{"formula": "MgZn4Se2Te3", "sg": "R3m", "case": "-2% [1-100] uniaxial strain", "xc": "PBEsol", "remark": "without LO-TO splitting", "top zone-centre optical mode [1/cm]": 304}
{"formula": "Zr5Al", "sg": "Cmmm", "xc": "HSE06", "density of states within about 0.4 eV of the Fermi energy [states/eV per atom]": 0.832, "GH [GPa]": 43.26, "isotropic Young's modulus in the Voigt–Reuss–Hill (VRH) scheme [GPa]": 113.2, "maximum zone-centre vibrational frequency of the computational cell [1/cm]": 244.3, "VRH Poisson's ratio": 0.309, "polycrystalline P-wave velocity [km/s]": 5.051}
{"formula": "FrAuSe", "sg": "Cmcm", "xc": "r²SCAN", "V/N [Å3/atom]": 38.7}
{"formula": "AuInBi", "sg": "P63mc", "xc": "HSE06", "lowest Γ-point phonon frequency excluding acoustic modes (imaginary reported as negative) [1/cm]": 24.20}
{"formula": "3C-aluminum nitride", "case": "[001]–[110] shear strain: +2.4%", "xc": "LDA", "lowest Γ-point phonon frequency excluding acoustic modes (imaginary reported as negative) [1/cm]": 656.0}
{"formula": "boron monoselenide", "sg": "R-3m", "xc": "PBEsol on HSE06 bands with spin–orbit coupling", "remark": "doubtful", "c-axis electron mobility at room temperature [cm²/Vs]": 382.0, "directionally averaged hole mobility at room temperature [cm²/Vs]": 293.8, "mobility of holes in the c direction at room temperature [cm²/Vs]": 518.2}
{"formula": "TiW2RuN2", "sg": "Imm2", "xc": "PBEsol", "remark": "without LO-TO splitting", "top zone-centre optical mode [1/cm]": 610}
{"formula": "NiSe6IBr", "sg": "P1", "xc": "PBE0", "remark": "doubtful: it includes the strain energy of another functional's geometry", "energy of mixing ΔE_mix (reference states: NiSe6Br2 and NiSe6I2, both in space group P-1) [meV/atom]": 1.809}
{"formula": "SrBe2P2", "sg": "P-3m1", "xc": "HSE06", "calculated band gap [eV]": 1.28}
{"formula": "alpha-Bi2SeO5", "sg": "Aem2", "case": "-0.8% uniaxial strain along [001]", "xc": "MACE-MPA-0+D3(BJ) (machine-learned potential)", "strain energy [meV/atom]": 0.293, "uniaxial normal stress (compression negative) [GPa]": -0.720}
{"formula": "Cu2Al3", "sg": "P-3m1", "case": "-1% [11-20] uniaxial strain", "xc": "EAM (force field)", "V/N [Å3/atom]": 13.7}
{"formula": "Cd2Pb2SeS3", "sg": "C2", "case": "at the lattice parameters of Cd2Hg2SeS3", "xc": "PET-MAD-S 1.6 (machine-learned potential)", "lowest Γ-point phonon frequency excluding acoustic modes (imaginary reported as negative) [1/cm]": -44.92}
{"formula": "Y3GeS2", "sg": "P-3m1", "xc": "PET-OMAD-S (machine-learned potential)", "formation energy from the elements [eV per atom]": -1.77}
{"formula": "LiNbO3-type lithium tantalate", "case": "+1.6% biaxial strain parallel to (10-10)", "xc": "PET-MAD-S 1.6 (machine-learned potential)", "strain energy [meV/atom]": 4.660, "mean in-plane stress σ∥ (positive = tensile) [GPa]": 4.393}
{"formula": "ScZnRhO4", "sg": "Imma", "xc": "r2SCAN+rVV10", "V/N [Å3/atom]": 11.2}
{"formula": "Hf2CN4", "sg": "P-3m1", "xc": "PBEsol", "static εr": 17.4}
{"formula": "Zn2STe", "sg": "R3m", "case": "[0001]–[1-100] shear strain: +5.4%", "xc": "Stillinger-Weber (force field)", "remark": "without LO-TO splitting", "top zone-centre optical mode [1/cm]": 452}
{"formula": "MgCdZn4Te6", "sg": "Pmm2", "xc": "PBEsol", "harmonic average of the effective mass of holes over crystal directions [m₀]": 0.222, "GH [GPa]": 19.01, "isotropic Young's modulus in the Voigt–Reuss–Hill (VRH) scheme [GPa]": 50.11, "VRH Poisson's ratio": 0.318, "polycrystalline P-wave velocity [km/s]": 3.630}
{"formula": "Y2ZrN3", "sg": "P-3m1", "xc": "r2SCAN+SOC", "density of states within about 0.2 eV of the Fermi energy [states/eV per atom]": 0.184}
{"formula": "NiAu2Zn", "sg": "Pmmm", "xc": "r²SCAN", "remark": "without LO-TO splitting", "top zone-centre optical mode [1/cm]": 200}
{"formula": "LuAu2AgGa2", "sg": "P-3m1", "xc": "MACE-MPA-0 (machine-learned potential)", "V/N [Å3/atom]": 18.8}
{"formula": "Al4CO4", "sg": "Cmc21", "case": "+2% uniaxial strain along [010], other dimensions held", "xc": "r2SCAN+D3(BJ)-ATM", "lowest Γ-point phonon frequency excluding acoustic modes (imaginary reported as negative) [1/cm]": 157.5, "average ε∞": 3.139, "directionally averaged long-wavelength refractive index": 1.772, "experiment": "unstrained Al4CO4 (orthorhombic): refractive index = 1.985 (at 589 nm, least principal value)"}
{"formula": "Li2MgSnSe2Te2", "sg": "C2", "xc": "r²SCAN", "remark": "without LO-TO splitting", "top zone-centre optical mode [1/cm]": 345}
{"formula": "KLiCdO2", "sg": "P3m1", "xc": "PBEsol", "harmonic average of the effective mass of holes over crystal directions [m₀]": 0.930, "GH [GPa]": 32.86, "isotropic Young's modulus in the Voigt–Reuss–Hill (VRH) scheme [GPa]": 84.06, "elastic tensor component C11 [GPa]": 100.4, "elastic tensor component C12 [GPa]": 39.02}